Within r2SCAN, Sc3Ga2N5 in I4/mmm is found to have a lowest zone-center optical phonon frequency (negative if imaginary) of -29.57 cm-1.

Within PBEsol, Li2SrSnS4 in I-42m (1 GPa) is found to have a lowest zone-center optical phonon frequency (negative if imaginary) of 97.17 cm-1, an average high-frequency dielectric constant of 5.463, an isotropically averaged refractive index n(λ → ∞) of 2.337 and a signed birefringence (nε − nω) of -0.047.

wurtzite AlN in P63mc (+1.6% biaxial strain in the (10-10) plane) was studied in PBEsol, where its lowest zone-center optical phonon frequency (negative if imaginary) equals 230.2 cm-1 and its average high-frequency dielectric constant equals 4.616. In the lab, unstrained AlN (P63mc) shows an electronic permittivity of 4.6.

Within SevenNet-0 (machine-learned potential), BaAl2SnO6 in I-42m is found to have a lowest zone-center optical phonon frequency (negative if imaginary) of -188.5 cm-1.

Within r2SCAN, MgZn4O5 in C2/m (-1.5% biaxial strain in the (001) plane) is found to have a lowest zone-center optical phonon frequency (negative if imaginary) of 132.0 cm-1, an average high-frequency dielectric constant of 4.307 and an isotropically averaged refractive index n(λ → ∞) of 2.075.

Within MACE-MPA-0 (machine-learned potential), MgZnZr2O6 in Cm is found to have a lowest zone-center optical phonon frequency (negative if imaginary) of 57.46 cm-1.

Within MACE-MPA-0 (machine-learned potential), Cu3Sn in P6_3/mmc (+3% uniaxial strain parallel to [1-100]) is found to have a lowest zone-center optical phonon frequency (negative if imaginary) of 71.76 cm-1.

A two-dimensional (2D) nanosheet of PtSe2 (in the HfSe2 lattice) was studied in r2SCAN, where its lowest zone-center optical phonon frequency (negative if imaginary) equals 175.5 cm-1.

Within PET-OMat-S (machine-learned potential), Nb5C6 in P63/mcm is found to have a lowest zone-center optical phonon frequency (negative if imaginary) of 118.4 cm-1.

Within PET-OMat-S (machine-learned potential), Sc2Fe17C3 in R-3m is found to have a lowest zone-center optical phonon frequency (negative if imaginary) of 115.6 cm-1.

Nb2Cd3Bi4 in P-43m was studied in MACE-MPA-0 (machine-learned potential), where its lowest zone-center optical phonon frequency (negative if imaginary) equals -30.36 cm-1.

Ta3VO10 in Pm was studied in MACE-MPA-0+D3(BJ) (machine-learned potential), where its lowest zone-center optical phonon frequency (negative if imaginary) equals -101.4 cm-1.

Within PBE, LiBeP in P4/nmm is found to have a lowest zone-center optical phonon frequency (negative if imaginary) of 193.1 cm-1, an average high-frequency dielectric constant of 8.287 and an isotropically averaged refractive index n(λ → ∞) of 2.879.

Within PET-OMat-S+D3(BJ) (machine-learned potential), In3GaSe3S in P3m1 is found to have a lowest zone-center optical phonon frequency (negative if imaginary) of 19.02 cm-1.

Within r2SCAN, orthorhombic LaScO3 in Pnma (+4.5% uniaxial strain along [100], other dimensions held) is found to have a lowest zone-center optical phonon frequency (negative if imaginary) of 83.72 cm-1.

Within PET-MAD-S 1.6 (machine-learned potential), PtPdAu2 in P2/m is found to have a lowest zone-center optical phonon frequency (negative if imaginary) of 33.60 cm-1.